{"compound": "tetragonal CaNi4SbAs2", "space_group": "P4/mmm", "method": "r2SCAN", "ħω_p [eV]": 4.37, "root-mean-square Fermi velocity [×10⁵ m/s]": 4.37, "resistivity–mean free path product (ρλ) [×10⁻¹⁶ Ω m²]": 11.9, "minimum plasma frequency [eV]": 3.45, "maximum plasma frequency [eV]": 4.76, "resistivity–mean free path product along the best axis [×10⁻¹⁶ Ω m²]": 10.2}
{"compound": "tetragonal La2RhIn6Sn2", "space_group": "P4/mmm", "method": "r2SCAN", "La 5d orbital occupancy per atom": 2.5, "La 5d-band center vs. E_F (occupied states) [eV]": -2.52, "La 4f orbital occupancy per atom": 0.2, "La 4f-band center vs. E_F (occupied states) [eV]": -1.14, "Rh 4d orbital occupancy per atom": 8.4, "Rh 4d-band center vs. E_F (occupied states) [eV]": -2.46}
{"compound": "orthorhombic Ce2ThS5", "space_group": "Pnma", "method": "r2SCAN", "avg. Bader charge (Ce) [e]": 1.91, "avg. Bader charge (Th) [e]": 2.37, "avg. Bader charge (S) [e]": -1.24}
{"compound": "triclinic Mo2NCl7", "space_group": "P-1", "method": "r²SCAN+U+rVV10", "elastic stiffness constant C11 [GPa]": 20.1, "elastic stiffness constant C12 [GPa]": 13.1, "elastic stiffness constant C13 [GPa]": 7.7, "elastic stiffness constant C22 [GPa]": 29.7, "elastic stiffness constant C23 [GPa]": 6.0, "elastic stiffness constant C33 [GPa]": 17.9}